Computed values

| Crystal | System | Method | Remark | Gallium-71 quadrupolar coupling C_Q [MHz] |
|---|---|---|---|---|
| amorphous In-Ga oxide (In:Ga = 1:5) | Ga atom (bonded to 4 O; 2.29 Å from the defect) at interstitial H (charge -1; as H on metal; nearest metals Ga at 1.6 Å, Ga at 2.3 Å, Ga at 2.4 Å, Ga at 2.9 Å and In at 3.2 Å) | LAK on r²SCAN geometries | such values missed their lab check; a learned potential made the glass; usually not the lowest form at this charge | -18.7 |
| amorphous Ga-Zn-O with Ga:Zn = 5:1 | Ga atom (bonded to 4 O at 1.77 to 1.88 Å), defect-free quenched configuration #7 | r²SCAN with semicore states | such values missed their lab check; a learned potential made the glass | -23.0 |
| amorphous Ga-Zn-O with Ga:Zn = 1:1 | Ga atom (bonded to 4 O; 3.96 Å from the defect) at an O vacancy (charge 0; the missing O was bonded to 4 Zn; nearest metals Zn at 1.8 Å, Zn at 1.8 Å, Zn at 1.9 Å, Zn at 3.0 Å and Ga at 3.3 Å) | HSE06 on r²SCAN geometries | such values missed their lab check; a learned potential made the glass; the sign means little, as η is near 1 | -19.3 |
| amorphous In-Ga-O with In:Ga = 1:2 | Ga atom (bonded to 4 O; 3.63 Å from the defect) at an O vacancy holding one H (charge +1; as H on metal; the missing O was bonded to 2 Ga; nearest metals Ga at 1.8 Å, Ga at 2.0 Å, Ga at 2.7 Å, In at 3.3 Å and In at 3.6 Å) | HSE06 on r²SCAN geometries | such values missed their lab check; a learned potential made the glass | 20.9 |